[r2SCAN meta-GGA] Pd at the Cu(111)/Ta-terminated rock-salt TaN(111) coincidence interface, solute occupying an Cu site 3.1 Å from the interface plane, one per 0.72 nm², surface cells matched 13:9, rotated by 13.9°, TaN strained -2.3% and -2.3% (remark: not checked against measurements; an idealized interface, with no sites tried inside the TaN; the partner has distorted): dopant or impurity segregation energy, bulk Cu substitutional site as zero (negative if trapped) = -0.06 eV
[DFT (PBEsol)] polar Pca2₁ phase of ZrO₂ with 3.12 cat.% La and H on 1.56% of anion sites, fully relaxed (zero stress), one Zr₃₁LaO₆₃H SQS realization, single ferroelectric domain, Voigt axes 1 ∥ long lattice vector and 3 ∥ P counted from fluorite (remark: not checked against measurements): piezoelectric modulus d33 = -2.6 pm/V, piezoelectric modulus d31 = -2.5 pm/V, piezoelectric modulus d32 = -2.9 pm/V, piezoelectric modulus d15 = -3.2 pm/V, piezoelectric modulus d24 = 9.1 pm/V, effective d33,f of a film clamped by its substrate, along c = -4.42 pm/V
[HSE06 hybrid DFT] Ga vacancy point defect near the junction of GaN(0001) and Al₀.₂₅Ga₀.₇₅N lattice-coherent with it in the plane, in Al₀.₂₅Ga₀.₇₅N, 6.1 Å from interface 2 (GaN (0001̄), N face, against Al₀.₂₅Ga₀.₇₅N), 4 N neighbours (remark: one site in one model; the defect moves or rebonds away from this site): net magnetic moment (spin only) in charge state +4 = 1 μ_B, R_min(N-N) across the vacancy (charge +4) = 1.26 Å, largest Hirshfeld atomic magnetic moment, on N, in charge state +4 = 0.75 μ_B
[r²SCAN+rVV10 on rev-vdW-DF2 geometries] bare NiAl(110), ordered monolayer of the phosphonic acid C18H39O3P (R-PO(OH)2 → RPO3* + H2, R = octadecyl), 3.46 molecules per nm², 2 per cell (remark: this kind of calculation missed its lab check; such changes were mostly too negative; the molecules pull a cation off the surface, and may etch it): work function change upon coating = -1.81 eV